Simulation summary

With r2SCAN, we obtain for the Na₂UTe₂O₁₀(100) surface (C2/m) (outermost layer Na, subsurface O, from the bulk band edges) an electron affinity (EA) of 3.1 eV.

With HSE06, we obtain for the (100) surface of SiS2 (P21/c) (ending in S over S and Si, from the bulk band edges) an electron affinity (EA) of 3.1 eV.

With r2SCAN, we obtain for the (010) surface of TaON (C2/m) (ending in TaON over TaON, from the bulk band edges) an electron affinity (EA) of 4.0 eV.

Calculations on the Cd₂UO₅(100) surface (C2/c) (outermost layer O, subsurface Cd, from the bulk band edges) with HSE06 yield an electron affinity (EA) of 3.3 eV.

With HSE06, we obtain for the (001) surface of MgCdZn2Se4 (I-42m) (ending in half a plane of Zn over 2 Se, from the bulk band edges) an electron affinity (EA) of 3.8 eV.

With HSE06, we obtain for the ordered GeSe₀.₇₅S₀.₂₅(1̄12) surface (P1̄) (outermost layer 2 Se, subsurface Se, from the bulk band edges) an electron affinity (EA) of 4.0 eV.

With r2SCAN, we obtain for the (110) surface of Mg2GaSbN4 (Pmn21) (ending in GaN over MgN, from the bulk band edges) an electron affinity (EA) of 3.5 eV.

With HSE06, we obtain for the CaGe₂VO₇(001) surface (C2) (outermost layer O, subsurface Ge, from the bulk band edges) an electron affinity (EA) of 3.5 eV.

Calculations on the C₂₆H₂₀N₄O₁₈Tb₂(11̄0) surface (P1̄) (outermost layer H (out of C₂H₂O), subsurface H, O (out of CO), H (out of CH), H (out of HO), O (out of HO), C (out of CH), C (out of CO), O, C₂HO (out of C₂H₂O) and C, from the bulk band edges) with r2SCAN+rVV10 (remark: 4f levels left out) yield an electron affinity (EA) of 3.4 eV.

With HSE06, we obtain for the Rb₂LiVCl₆(311̄) surface (C2/m) (outermost layer 2 Cl, subsurface Rb₂LiVCl₂, from the bulk band edges) an electron affinity (EA) of 4.7 eV.

Calculations on the SrCa₂Bi₂(101̄1) surface (P3̄m1) (outermost layer Ca, subsurface Bi, from the bulk band edges) with HSE06 yield an electron affinity (EA) of 2.0 eV.

Calculations on the (10-2) surface of Sr3W2O9 (C2/c) (ending in O over O, from the bulk band edges) with HSE06 yield an electron affinity (EA) of 3.5 eV.

Calculations on the Ba₃Ge₂B₆O₁₆(010) surface (P1̄) (outermost layer Ba, subsurface O, from the bulk band edges) with r2SCAN yield an electron affinity (EA) of 0.1 eV.

Calculations on the La₆MnSn₂S₁₄(101̄0) surface (P3) (outermost layer S, subsurface S, La, SnS, S, La and S, from the bulk band edges) with HSE06 yield an electron affinity (EA) of 3.3 eV.

With HSE06, we obtain for the AgMgAlF₆(101̄0) surface (P3̄1c) (outermost layer a half layer of Ag, subsurface 2 F, from the bulk band edges) an electron affinity (EA) of 1.9 eV.

With HSE06, we obtain for the BaSrZn₂O₂Se₂(101̄0) surface (P3m1) (outermost layer a half layer of Zn₂O₂, subsurface SrSe, from the bulk band edges) an electron affinity (EA) of 2.2 eV.